Calculated properties

Compound; Case; Theory; Remark; Result
bare W(110); "F atom (bonded to W of the surface; one of 2 alike) of reacted SF6 (split into FS (on W) and 5 × F (on W)), coverage 0.88 per nm²"; r2SCAN ΔSCF on r2SCAN+rVV10 geometries; "not checked against measurements; other products may be lower"; "F 1s binding energy shift relative to F bonded to S in gas-phase SF6 (work function of the adsorbate-free surface added) -6.47 eV; F 1s binding-energy shift excluding final-state relaxation, relative to F bound to S in gaseous SF6 and aligned to the vacuum level by adding the adsorbate-free work function -2.18 eV; core-hole screening part of the F 1s CLS relative to F bonded to S in an isolated SF6 molecule, with the pre-adsorption surface work function added to the binding energy -4.29 eV"
rutile TiO2 supercell (8 formula units) containing 1 oxygen vacancy and 1 Mg substituting for Ti; (110) film, biaxial strain ε = +2%, minimum-energy configuration among those sampled, P1; DFT-PBEsol; "not checked against measurements; for one orientation of the dopants"; "frequency of the lowest optical mode at Γ in the 23-atom cell without LO-TO splitting 57 1/cm; Gamma-point frequency of the top optical branch (23-atom cell, nonanalytic term omitted) 831 1/cm"
bare Ru(0001); "band of the antisymmetric C-H stretch of CH3 bonded to N (the higher in wavenumber of 2 such; 7 modes per cell) at the reacting site after the step Hf(NMe2)4 → Hf(NMe2)3* + NMe2*, 1.0 nm² cell"; r2SCAN+rVV10; the product may have lower forms; "mean bond length ⟨r⟩ of the stretching bonds 1.098 Å; Cartesian IFC between the bonded atoms in the bond direction 28.3 eV/Å²"
the aqueous equilibrium [Ag(H2O)4]⁺ + C2H7NO ⇌ [Ag(C2H7NO)(H2O)]⁺ + 3 H2O; ligand, in any protonation state: ethanolamine; PBE0-D3(BJ)/SMD//B3LYP-D4 with 12 explicit outer waters; "the same calculation in ωB97M-V/SMD missed its lab check; the method's mean absolute error on like measurements is 2.2 log units"; common logarithm of the equilibrium binding constant at 25 °C 4.2